Computed values

| crystal | space group | method | formation enthalpy [eV/atom] |
|---|---|---|---|
| Cs₃RbAu₂As₂ | Pm, #6 | r²SCAN | -0.6 |